Calculations on Sc2Hf2ZrN5 in I4/mmm with r²SCAN yield a volume per atom of 11.6 Å3/atom.

With r²SCAN+rVV10, we obtain for the mercury beryllium telluride HgBe2Te3 in Pmn21, No. 31 a ΔEf of -0.32 eV/atom.

Calculations on CsSiAsTe in P-43m with r²SCAN yield a volume per atom of 51.5 Å3/atom.

Calculations on BaSc2TiRu2Ge in P4/nmm, No. 129 with r²SCAN yield a shear modulus of elasticity of 37 GPa and a Young's modulus of 93 GPa.

With r²SCAN, we obtain for a (1 1 -1) slab of niobium rhenium nitride Nb35ReN18 in Cm, No. 8 a surface energy per unit area of 2.74 J/m^2.

With r²SCAN, we obtain for Ta3Mo in Fm-3m a volume per atom of 17.3 Å3/atom.

Calculations on MgHg2Se2S in Cmc21 with r²SCAN+rVV10 yield a bulk modulus B of 55 GPa.

With r²SCAN+rVV10, we obtain for the sodium magnesium indium telluride NaMg2InTe4 in I-42m, No. 121 a calculated bandgap energy of 2.35 eV.

Calculations on the lanthanum neodymium tungsten oxide LaNdWO6 in I41cd, No. 110 with r²SCAN yield a calculated density of 7.09 g/cm3 and an energy relative to competing phases of 22 meV per atom.

Calculations on the beryllium gold oxide BeAu2O4 in I41/a, No. 88 with r²SCAN+rVV10 yield a magnetic moment per atom of 0.00 μB per atom.

With a fit to the RPA's screening (on r²SCAN's bands), we obtain for 3R-copper(I) gallium oxide an inverse screening length of 1.41 Å⁻¹.

With r²SCAN, we obtain for Ti5C4As in P63/mmc a shear modulus of elasticity of 127 GPa and a Young's modulus of 320 GPa.

Calculations on Mg8UO4(SO4)7 in Cmm2, No. 35 with r²SCAN0 yield a ΔEf of -2.25 eV/atom.

With r²SCAN, we obtain for orthorhombic zinc tin nitride(1 2 0) surface in Pna21, No. 33 (remark: on (120), with the saddle 1.31 eV below the gas) a r2SCAN NH3(g) dissociative chemisorption barrier of 0.00 eV.

Calculations on a (0 1 0) slab of neodymium ruthenium silicide NdRu2Si in Cmcm, No. 63 with RPBE (remark: on the Nd side of (010), next to Nd and Ru) yield a dissociative adsorption barrier of gas-phase N2 (RPBE) of 0.37 eV, a ΔE‡(N2* dissociation, RPBE) of 0.97 eV, a RPBE energy of the N2 dissociation transition state relative to the gas-phase molecule and clean surface of 0.37 eV and a RPBE dissociative adsorption energy of N2 (adjacent fragments) of -0.66 eV.

With r²SCAN+rVV10, we obtain for ZrSiBi in I4/mmm, No. 139 a magnetic moment per atom of 0.00 μB per atom.

With HSE06, we obtain for CuMg2BS4 in Pmn21, No. 31 a calculated bandgap energy of 3.65 eV.

Calculations on La2GeSe in I41/amd with r²SCAN yield a bulk modulus B of 63 GPa.

Calculations on TiTaReAg intermetallic in P4/nmm, No. 129 with r²SCAN yield a magnetic moment per atom of 0.00 μB per atom.

Calculations on a neutral C vacancy in HfMoC2 in P63/mmc with r²SCAN yield a neutral vacancy formation energy E_f for the highest-electronegativity element of 1.80 eV and a change in total supercell magnetisation on introducing a vacancy of 1.85 Bohr magnetons.

Calculations on the thorium manganese platinum antimonide ThMn2Pt3Sb3 in Imm2, No. 44 with r²SCAN yield a calculated density of 10.56 g/cm3, an energy relative to competing phases of 126 meV per atom, a cohesive energy (E_coh) of 4.84 eV/atom and a Fermi-level density of states of 0.22 per eV per atom.

With r²SCAN, we obtain for CsY3Ru8Ge4Si2As2 in P4/mmm, No. 123 an area-weighted mean surface energy from the Wulff construction of 0.73 J/m^2, an area fraction of the dominant facet family in the Wulff shape of 71 %, a Wulff shape flatness of 5.06, an elongation of the Wulff shape of 1, a Wulff crystal sphericity of 0.62 and an E_f of a 5 nm nanoparticle of -0.553 eV/atom.

With r²SCAN+rVV10, we obtain for Na2Sc2Hg3 in I4/mmm a magnetic moment per atom of 0.00 μB per atom.

With r²SCAN, we obtain for Ba6Cd2As2S5 in R-3m a shear modulus of elasticity of 27 GPa and a Young's modulus of 68 GPa.